Simulation summary

r²SCAN gives P-site Si in Cu1 O8 P2 Sr2 (C2/m) (1 in every 4 substituted) (remark: not the ground state) a net spin moment of the cell of 1 μB and a largest spin moment on one atom of 0.392 μB. HSE06 predicts that a (100) slab of LuFeO₃ orthoferrite (8.3 Å thin film) has a surface energy of 1.27 J/m2. PBEsol predicts that a neutral Te-on-Si antisite defect (4-fold site) in a sheet of disilicon tritelluride (Si₂Te₃) (supercell of 30 atoms, under silicon-rich conditions) (remark: doubtful) has a formation energy of 1.15 eV. HSE06 predicts that Al3 Co1 (P3̄m1) has a net magnetic moment of 0.27 μB/atom.